DFT results

crystal  space group  system  theory  remark  result
SiHN(CH3)2 surface species on an WSi2(112) slab (tetragonal, Si-terminated)  -  -  r2SCAN+rVV10//rev-vdW-DF2  the same calculation in rev-vdW-DF2 missed its lab check; the surface itself rearranges  E_f (vs. CH4(g), NH3(g), SiH4(g), H2(g)) 0.35 eV
gaseous Cu2(C7H12N3)2 in the saturated vapor over solid Cu2(C7H12N3)2 (C7H12N3 has SMILES C1CN=C2[N-]CCCN2C1)  -  molecular solid crystallizing in P21/c, primitive cell containing 2 formula units  r2SCAN-D4//rev-vdW-DF2  the same calculation in rev-vdW-DF2 missed its lab check on differences between like compounds; melting and decomposition are ignored; this method overstates metal-organics' vapor pressures, on average over tenfold; a very soft mode may overstate the entropy and pressure  mole fraction at T(P_vap = 1 Torr) 1
4H-silicon carbide  -  In_C center, 2b site, 4 Si neighbours, mean distance 1.88 Å, μi = μi(elemental phase)  hybrid DFT (HSE06)  not checked against measurements  E_form (EF at midgap) 9.79 eV; favoured charge state with the Fermi energy at the middle of the band gap 1 e; E_f(q = +4, EF = E_VBM) 6.58 eV; E_f(q = +3, EF = E_VBM) 6.78 eV; E_f(q = +2, EF = E_VBM) 7.22 eV; E_f(q = +1, EF = E_VBM) 8.23 eV
zinc-blende BP  F-43m  Ni on B's site  hybrid DFT (HSE06)  -  nearest-neighbour distance dNN of Ni (neighbour: P), charge -2 2.07 angstrom; Ni dopant offset from the lattice site at q = -2 0.10 angstrom
gas-phase ion-pair formation e⁻ + GaCl2(NHtBu) → GaCl2⁻ + NHtBu⁺ (rearranged) + e⁻  -  -  ωB97M-V//ωB97X-D3(BJ)  not checked against measurements  thermochemical threshold at 0 K 5.25 eV
Hf(CH3NCH2)(N(CH3)2) adsorbed on Si-terminated HfSi(210) (axes b < c < a)  -  -  optB88-vdW//rev-vdW-DF2  the same calculation in rev-vdW-DF2 missed its lab check  formation energy (reference phases: Hf(s), CH4(g), NH3(g), H2(g)) 1.43 eV
wurtzite BeO  P63mc  P on O's site, neutral, 1 unpaired electron  DFT (r2SCAN)  -  distance between P and its 2 nearest Be neighbours 1.94 angstrom; longitudinal force constant ΦL(P–Be) for the 2 Be atoms nearest to P 11.0 eV/Å²; P–Be distance (3rd nearest Be atom) 1.95 angstrom; P–Be bond-stretching force constant k (3rd closest Be atom) 12.5 eV/Å²; separation between phosphorus and its 4th closest neighboring beryllium atom 2.04 angstrom; spring constant along the line from phosphorus to the 4th closest beryllium atom 7.3 eV/Å²
monoclinic P21/c Hf0.5Zr0.5O2 with 6.25% cation-site Dy doping and 1.56% of O sites vacant for charge compensation  -  fully relaxed Hf15Zr15Dy2O63 supercell, one special quasi-random structure  r2SCAN+rVV10  -  β 99.2 deg; volume per cation site 35.16 Å3
SiBr4 adsorbed on bare RuAl(110)  -  coverage 1.00 per nm², intact  rev-vdW-DF2  the same calculation in r2SCAN+rVV10 missed its lab check; at best metastable, as a reacted form is lower in r2SCAN+rVV10  Ead (negative values indicate attraction to the surface) -1.15 eV
the gas-phase reaction SbMe → Sb + Me  -  -  ωB97M-V//PBE0-D3(BJ)  -  bond dissociation enthalpy at 298 K 209.7 kJ mol⁻¹; G(products) − G(reactants) at 298 K and 1 bar 177 kJ mol⁻¹; G(products) − G(reactants) at 500 K and 1 bar 154 kJ mol⁻¹; G(products) − G(reactants) at 700 K and 1 bar 130 kJ mol⁻¹
gas-phase reaction Hf(CH3O)3Cp + Si(OH)(CH3)(OSiH3)2 → Hf(OSi(CH3)(OSiH3)2)(CH3O)2Cp + CH3OH  -  second reactant: a molecular model of a silanol beside a methyl; surface modeled: a low-k organosilicate  transition-state theory with Eckart tunneling on PW6B95-D3(BJ)//ωB97X-D3(BJ)  not checked against measurements; overstated, as the saddle lies below the reactants  decadic logarithm of the reaction rate constant in cm³ per molecule per second at 100 °C in the high-pressure limit -12.9; decadic logarithm of the reaction rate constant in cm³ per molecule per second at 200 °C in the high-pressure limit -14.1; decadic logarithm of the reaction rate constant in cm³ per molecule per second at 300 °C in the high-pressure limit -14.9; decadic logarithm of the reaction rate constant in cm³ per molecule per second at 400 °C in the high-pressure limit -15.4
F at the Σ9 symmetric tilt grain boundary with [1-10] tilt axis and (221) habit plane in fcc Ir  -  one segregated atom for every 0.89 nm² of boundary  DFT-PBEsol  only its sign in r2SCAN was checked against measurements  change in ideal work of separation per segregant atom, Rice-Wang thermodynamic model, segregant at its most favourable site on either fracture surface (negative if embrittling) -3.34 eV
N on O's site in amorphous InGaZnO4 of low density (4.75 g/cm³)  -  at an O site originally bonded to Ga at 1.80 Å, Zn at 1.91 Å, Zn at 2.10 Å, Fermi level at the conduction band minimum, against ½N2 and ½O2  HISS  a learned potential made the glass; not checked against measurements, and a related check on crystals missed; one site in one model  E^f (q = +1) 6.45 eV; E^f (q = -1) 3.84 eV
hydroxylated (0001) slab of wurtzite ZnO (bridging OH: 5.6 nm⁻²)  -  Cl atom (bonded to Mo, and to Zn of the surface; Cl-Mo 2.69 Å, Cl-surface Zn 2.34 Å) of intact adsorbed MoO2Cl2, surface coverage 0.92 nm⁻²  HSE06 ΔSCF on r2SCAN+rVV10 geometries  its lab check passed, but had no case like this; the slab has an unscreened polarization field; partly dissociated, with a bond stretched by over 18%; the slab's own field lowers the top's lines by roughly 0.2 eV against the substrate's; a bond of the surface opens  Cl 2p3/2 XPS binding energy referred to the vacuum level of the surface before adsorption and calibrated to a single measured peak 201.94 eV
the gas-phase reaction Bi(OMe)3 → BiH(OMe)2 + HCHO  -  -  ωB97M(2)//PBE0-D3(BJ)  not checked against measurements  heat of reaction at 298 K (ΔH, negative if exothermic) 129.9 kJ mol⁻¹
gaseous IrHF3  -  name: trifluorohydridoiridium  r2SCAN-D4//ωB97X-D3(BJ)  not checked against measurements  IE_v 10.46 eV; ionization energy (adiabatic) 9.97 eV; vertical electron affinity 2.09 eV; adiabatic electron affinity (EA_a) 3.61 eV; anion vertical electron detachment energy (VEDE) 4.01 eV
cubic boron arsenide  -  H_i center, charge-state-specific ground-state geometry  hybrid DFT (HSE06)  not checked against measurements  ε(+1/0) − E_VBM at ΔV/V = -1.5% (hydrostatic) 0.649 eV; ε(+1/0) − E_VBM at ΔV/V = +1.5% (hydrostatic) 0.621 eV; thermodynamic transition level +1/0 above the valence band edge for -2% biaxial strain on (001), in the most stable defect orientation 0.556 eV; thermodynamic transition level +1/0 above the valence band edge for +2% biaxial strain on (001), in the most stable defect orientation 0.409 eV; (+1/0) charge transition level above the VBM at -1% strain under uniaxial stress along [110], most favorable defect orientation 0.548 eV; (+1/0) charge transition level above the VBM at +1% strain under uniaxial stress along [110], most favorable defect orientation 0.558 eV
bare Si(100), with buckled dimers (p(2×2))  -  reaction Ge2H6 → GeH2(GeH3)* + H*, 1.18 nm² cell  optB88-vdW//r2SCAN+rVV10  not checked against measurements  reaction energy before product desorption, relative to the separated reactants -2.36 eV
amorphous multicomponent oxide with In, Ga and Zn cations in a mole ratio of 1:2:1  -  O atom (neighbours In at 2.05 Å (which has 6 O), In at 2.10 Å (5 O), In at 2.19 Å (6 O), In at 2.28 Å (5 O)), undefected host, quenched structure no. 3, broadening width 1 eV, energies corrected to reproduce the experimental peak in ZnO  r2SCAN with half a core hole  not checked against measurements; a learned potential made the glass  oxygen K-edge photoabsorption cross section at peak 1 of 3 1.27 Mb; O K-edge XAS peak cross-section (peak 2 of 3) 0.74 Mb; O K-edge XANES peak cross-section (peak 3 of 3) 0.93 Mb
gaseous Ru(CO)3(PH3)  -  name: tricarbonyl(phosphine)ruthenium  r2SCAN-D4//ωB97X-D3(BJ)  not checked against measurements  IE_v 7.90 eV; ionization energy (adiabatic) 7.13 eV; vertical electron affinity 0.98 eV; adiabatic electron affinity (EA_a) 1.63 eV; anion vertical electron detachment energy (VEDE) 2.50 eV
gas-phase dissociative ionization e⁻ + TiPhCl3 → TiCl3 + Ph⁺ + 2 e⁻  -  -  B2GP-PLYP-D3(BJ)//ωB97X-D3(BJ)  not checked against measurements  thermochemical threshold at 0 K 11.09 eV
borophosphosilicate glass with a 3:2:14 molar ratio of boron to phosphorus to silicon (model composition Si28B6P4O75)  -  reaction B-O + H2 → B-H + H-O of one molecule with one B-O bond, at one 1.37 Å bond of the attacked BO3 unit, selected for low transition-state energy, the leaving O bridging 1 B and 1 Si at an angle of 129°  rev-vdW-DF2 on r2SCAN+rVV10 geometries  not checked against measurements; the glass is a bond-switching model  insertion energy of the intact molecule from the gas phase to a site beside the bond in the empty glass 0.47 eV
gas-phase electron-impact dissociative ionization IrI3 + e⁻ → I⁺ + IrI2 + 2e⁻  -  -  B2GP-PLYP-D3(BJ)//ωB97X-D3(BJ)  not checked against measurements; includes a large, rough spin-orbit shift; a ground state's spin is unsure  thermochemical threshold at 0 K 12.08 eV
monoclinic P21/c ZrO2 with 6.25% cation-site Sc doping and 1.56% of O sites vacant for charge compensation  -  coherent with the (001) plane of the polar phase at +3% biaxial strain, in its own most stable orientation, one SQS supercell (Zr30Sc2O63)  DFT-PBEsol  not checked against measurements  pseudocubic lattice parameter, shortest axis 5.106 angstrom; intermediate pseudo-cubic cell parameter 5.201 angstrom; longest pseudocubic lattice constant 5.404 angstrom
the reaction cyclo[CH2CH2CH2CH2CH]* → cyclo[CH2CH2CH2CHCH]* + H* on Ni(111)  -  -  r2SCAN+rVV10//rev-vdW-DF2  the same calculation in rev-vdW-DF2 missed its lab check  forward activation barrier from the adsorbed reactant 0.15 eV
Si(001)/SiO2 system  -  Si dangling bond (backed by three Si, a centre of the Pb family) near the interface, 0.9 Å into the Si from interface 1, total charge +1, reaction: Si-H + H on an anion → bare Si + H2  HISS + transition-state theory with a kT/h prefactor  one path at one site in one model; the H2 is bound to the site; may include a change elsewhere in the stack; the reactants have a lower arrangement; the same calculation in HSE06 missed its lab check  log10(kf/s⁻¹) with zero-point energy correction at 125 °C 0.6; log10(kf/s⁻¹) with zero-point energy correction at 400 °C 5.9
gas-phase dissociative electron attachment e⁻ + tmeda → CH3NCH2CH2N(CH3)2 + CH3⁻  -  parent molecule: tetramethylethylenediamine  CCSD(T)//ωB97X-D3(BJ)  not checked against measurements  thermochemical threshold at 0 K 3.22 eV
clean W(100)  -  one impact of a neutral 8 eV He atom, incident at 90° to the surface plane, undeflected path 0.53 and 1.73 Å from W atoms at the top and 1.5 Å below it, respectively, target temperature 0 K, depth increasing inward from the highest host atom  r2SCAN molecular dynamics  one trajectory, not a mean  kinetic energy of the substrate at t = 0.7 fs 0.00 eV; kinetic energy of the substrate at t = 4 fs 0.00 eV; kinetic energy of the substrate at t = 7.3 fs 0.00 eV; kinetic energy of the substrate at t = 10.7 fs 0.00 eV; kinetic energy of the substrate at t = 13.8 fs 0.08 eV; kinetic energy of the substrate at t = 16.5 fs 0.37 eV
bond scission in Ta(CH3)(NH2)Cl2* to give Ta(NH2)Cl2* and CH3* on the N-terminated ε-TaN(10-11) slab  -  -  RPBE//rev-vdW-DF2  this method puts whole depositions too far uphill  reaction energy E_rxn, non-interacting separate adsorbates -0.69 eV
Rh growth on Rh(111) by thermal ALD, half-cycle A: RhF6, half-cycle B: CH3CH2OH  -  doses: 10 Pa for 2 s then 100 Pa for 10 s, with 5 s purges  a mean-field microkinetic model on r2SCAN+rVV10//rev-vdW-DF2 (worse than guessing on published processes)  this model missed its lab check; saturation is unsure, as dense layers rebuild the surface; the slab's lower magnetic state isn't used; no growth of Rh, with solid C favoured; that may be false, as this functional puts deposition too far uphill  net Rh growth per cycle at 300 °C 0.00 atoms/nm²; net Rh growth per cycle at 400 °C 0.00 atoms/nm²
amorphous multicomponent oxide with In, Ga and Zn cations in a mole ratio of 5:1:6  -  O atom (of a hydroxyl; neighbours Zn at 2.01 Å (which has 4 O), In at 2.17 Å (5 O), Zn at 2.32 Å (5 O); H at 0.990 Å; 0.99 Å from the defect) at interstitial H (charge +1; as a hydroxyl; nearest metals Zn at 2.4 Å, Zn at 2.4 Å, In at 2.5 Å, Zn at 2.8 Å and In at 2.9 Å)  r2SCAN with a full core hole  such values missed their lab check; a learned potential made the glass  O K-edge NEXAFS onset shift referenced to the same atom without the defect 1.92 eV; E_centroid(with defect) − E_centroid(without defect) for the same atom's O K-edge absorption 1.57 eV
gas-phase dissociative electron attachment e⁻ + HfCl2(NMe2) → HfCl2 + NMe2⁻  -  -  PBE0-D3(BJ)//ωB97X-D3(BJ)  not checked against measurements  thermochemical threshold at 0 K 3.70 eV